* SiGe5N8 in Pm: DFT-HSE06 (remark: doubtful: it includes the strain energy of another functional's geometry) energy of mixing from Si3N4 and Ge3N4 in the P63/m structure 10.40 meV/atom